{"formula": "CuAlS₂O₈", "sg": "#12", "case": "(101̄) facet", "xc": "r2SCAN", "surface energy [J/m2]": 0.4}
{"formula": "alpha-bismuth orthotantalate", "xc": "r2SCAN", "density [g/cm³]": 9.06, "energy above competing phases [meV/atom]": -32, "cohesive energy [eV/atom]": 6.03, "measured": "BiTaO4 (phase not stated): density = 9.149 g/cm³ (from XRD lattice parameters)"}
{"formula": "WMnMg₂O₆", "sg": "#146", "case": "start: HSE06", "xc": "spin-polarised G0W0 from HSE06 (with r2SCAN+U's spin-orbit coupling added)", "band gap by G0W0 from HSE06 with spin-orbit coupling [eV]": 3.80, "splitting of the conduction edge between the spins by G0W0 from HSE06 with spin-orbit coupling [eV]": 0.00, "margin from the conduction edge up to the lowest empty d level by G0W0 from HSE06 with spin-orbit coupling [eV]": 0.00}
{"formula": "Ge₄Se₉", "sg": "#29", "xc": "the study of doping limits (r2SCAN+rVV10, against HSE06's band edges)", "n-type doping limit below the conduction-band bottom [eV]": 0.16, "p-type doping limit above the valence-band top [eV]": 0.09}
{"formula": "YNi4Si", "sg": "Cmmm", "case": "(100) surface, no spin", "xc": "r2SCAN", "surface energy [J/m2]": 2.1}
{"formula": "AgAsTeO6", "sg": "P312", "xc": "r2SCAN", "shear modulus [GPa]": 33, "Young's modulus [GPa]": 88}
{"formula": "InAlSb2", "sg": "P-4m2", "xc": "an optimally tuned hybrid (PBE-based)", "tuned share of exact exchange at short range [%]": 27.4, "spread of the Wannier function that it's tuned on [Å²]": 4.56}
{"formula": "In₃Te₂", "sg": "#166", "case": "(0001) facet", "xc": "r2SCAN+rVV10", "work function [eV]": 4.2}
{"formula": "Ti₂MgCaO₆", "sg": "#146", "case": "F in an interstitial position", "xc": "r2SCAN, against HSE06's band edges", "defect's donor level, below the conduction-band bottom [eV]": 3.02, "defect's acceptor level, above the valence-band top [eV]": 2.24, "defect's deepest level, from the nearer band edge [eV]": 2.24}
{"formula": "AuV₁₅C₈", "sg": "#8", "xc": "r2SCAN", "bulk modulus [GPa]": 222}
{"formula": "CdHoRbSe₃", "sg": "#63", "xc": "r2SCAN+rVV10", "remark": "4f levels left out", "calculated band gap [eV]": 2.6}
{"formula": "Ga₄Ni₄La₃", "sg": "#217", "case": "(321) facet", "xc": "r2SCAN", "surface energy [J/m2]": 1.3}
{"formula": "Nb₄Ba₃O₁₂", "sg": "#229", "xc": "HSE06", "formation energy [eV/atom]": -2.9}
{"formula": "Bi₄SiSe₇", "sg": "#164", "case": "Cu in an interstitial position", "xc": "a hydrogen-like model (on r2SCAN+rVV10's band mass)", "remark": "a hydrogen-like estimate", "defect's donor level, below the conduction-band bottom [eV]": 0.00}
{"formula": "RhScSb", "sg": "#62", "case": "(210) facet", "xc": "r2SCAN", "remark": "perhaps lowered by a distortion", "surface energy [J/m2]": 1.1}
{"formula": "Ca2GeO4", "sg": "Fd-3m", "xc": "HSE06", "calculated least direct gap [eV]": 4.15, "density [g/cm³]": 3.98, "energy above competing phases [meV/atom]": 166, "measured": "Ca2GeO4 (α): density = 3.62 g/cm³"}
{"formula": "BiRhLa₃", "sg": "#62", "xc": "r2SCAN+rVV10", "magnetic moment [μB/atom]": 0.0}
{"formula": "SnScO₂", "sg": "#166", "case": "(011̄8) facet", "xc": "r2SCAN", "adsorption energy of whole H2 in r2SCAN [eV]": -0.11}
{"formula": "Ti₇HfPb₂₄O₄₀", "sg": "#1", "case": "(110) facet", "xc": "r2SCAN", "surface energy [J/m2]": 0.6}
{"formula": "CdAg₂GeSe₂S₂", "sg": "#5", "xc": "r2SCAN", "electronic permittivity by r2SCAN": 7.49}
{"formula": "In₈NiCa₂", "sg": "#123", "xc": "r2SCAN", "magnetic moment [μB/atom]": 0.0}
{"formula": "Cu₂RbI₃", "sg": "#62", "xc": "HSE06", "calculated least direct gap [eV]": 3.51}
{"formula": "In₁₅LaSb₁₆", "sg": "#8", "case": "(041) facet", "xc": "r2SCAN+rVV10", "surface energy [J/m2]": 0.5}
{"formula": "SnPdSe", "sg": "#198", "xc": "r2SCAN+rVV10", "volume [Å³/atom]": 21}
{"formula": "GaInO₃", "sg": "#148", "xc": "HSE06", "calculated least direct gap [eV]": 3.58, "calculated band gap with spin-orbit coupling [eV]": 3.42, "measured": "GaInO3 (β-Ga2O3 type, C2/m): band gap = 3.3 eV (approximate)"}
{"formula": "Zr₆N", "sg": "#164", "case": "(101̄9) facet", "xc": "r2SCAN", "surface energy [J/m2]": 2.0}
{"formula": "β-Y2Si2O7", "sg": "C2/m", "case": "interstitial S", "xc": "the study of a defect (r2SCAN, against HSE06's band edges)", "defect's formation energy in mid-gap, under the growth that favours it [eV]": 3.46, "interstitial's formation energy in mid-gap, from its element [eV]": 3.46}
{"formula": "W₈Nb₂Ta", "sg": "#12", "xc": "RPBE", "adsorption energy of O by RPBE [eV]": -1.85}
{"formula": "zirconium chloride", "sg": "#29", "xc": "HSE06", "calculated least direct gap [eV]": 4.85, "calculated band gap with spin-orbit coupling [eV]": 4.84}
{"formula": "frohbergite (iron ditelluride)", "case": "substitutional Ni impurity at the Fe site", "xc": "r2SCAN, against HSE06's band edges", "defect's donor level, below the conduction-band bottom [eV]": 0.75, "defect's deepest level, from the nearer band edge [eV]": 0.34, "peak of the defect's emission [eV]": 0.71, "defect's classical barrier to capture [eV]": 2.59}
{"formula": "TiSi₂O₆", "sg": "#15", "case": "substitutional Cr impurity at the Si site", "xc": "the study of a defect (r2SCAN, against HSE06's band edges)", "defect's formation energy in mid-gap, under the growth that favours it [eV]": 1.10, "defect's formation energy in mid-gap on its cheapest site, under the growth that favours it [eV]": 1.10}
{"formula": "GaZnTi₆", "sg": "#187", "case": "(0001) facet", "xc": "r2SCAN", "surface energy [J/m2]": 1.9}